Simulation summary

Task: estimate the ωB97M-V//r2SCAN+rVV10 result for the reaction N-H* + MoO2Cl2 → N-MoO2Cl* + HCl on amino-functionalized HfO<sub>2</sub>(001) (monoclinic phase, μ-NH<sub>2</sub> coverage 3.8/nm², μ-OH coverage 3.8/nm²) (surface cell area 1.06 nm²) (remark: not checked against measurements; the slab has a lower form).
Answer: ΔE, separated reactants → adsorbed products -1.25 eV, ΔE, separated reactants → separated products -0.71 eV and byproduct desorption energy, E<sub>des</sub> 0.54 eV